First-principles data

GaBP2 (R3m), -4.5% biaxial strain in the (0001) plane by DFT-PBEsol (remark: without LO-TO splitting) -> top zone-centre optical mode 720 cm^-1
cubic Mo6CuPt (Pm-3, no. 200) by MACE-MPA-0 (machine-learned potential) -> formation energy per atom 0.0 eV/atom
monoclinic SnSi2 (C2/m, no. 12) by DFT-PBE -> unit-cell parameter a 13.63 Å, lattice constant b 4.132 Å, c 5.878 Å, crystallographic density Dx 3.875 g/cc, average nearest-neighbor distance 2.444 Å, conventional unit cell angle β 115.1 deg
monoclinic Mg2GeSiN4 (P2_1, no. 4) by PET-OMAD-S (machine-learned potential) -> formation energy per atom -1.0 eV/atom